| Crystal | Space group | System | Functional | Result |
|---|---|---|---|---|
| HgCd3S3Se | P3m1 | - | MACE-MPA-0 (machine-learned potential) | enthalpy of formation -0.5 eV atom⁻¹ |
| AlB$_5$P$_6$ | #38 | - | PBE+D3(BJ) | a 6.831 angstrom; unit-cell edge length b 3.280 angstrom; c 17.50 angstrom; ρ 2.261 g cm⁻³; mean NN distance 1.882 angstrom; minimum distance from B to its nearest neighbors 1.787 angstrom |
| BaCaTi2O6 | I-42m | - | DFT (PBE) | calculated minimum direct band gap 2.145 eV |
| ordered Ge$_{0.5}$Si$_{0.5}$OS | #5 | +2.25% shear deformation between [010] and [100] | SevenNet-l3i5 (machine-learned potential) | E$_{strain}$ 1.084 meV per atom; shearing stress (τ) 0.785 GPa |